| crystal | space group | method | ω_p [eV] | square root of the mean-square Fermi velocity [×10⁵ m/s] | product of resistivity and mean free path [×10⁻¹⁶ Ω m²] | ω_p,min [eV] | maximum plasma frequency [eV] | ρλ product along the best axis [×10⁻¹⁶ Ω m²] |
|---|---|---|---|---|---|---|---|---|
| Mg2NbPt3Bi3 | Cc | DFT-r2SCAN | 0.42 | 1.75 | 554 | 0.34 | 0.48 | 458 |
| TaCoGa | P-6m2 | DFT-r2SCAN | 4.56 | 4.54 | 11.2 | 3.86 | 5.70 | 6.81 |